ZnRu2Y2 (Immm) | PBEsol+DMFT | calculated energy band gap 0.00 eV
Zn3Cd3S4Se2 (P3m1) | WC | calculated energy band gap 1.08 eV